DFT results

orthorhombic ordered AlP0.5As0.5 (space group Pmc2_1, no. 26), at 4 GPa; r2SCAN; theoretical band-gap energy: 2.01 eV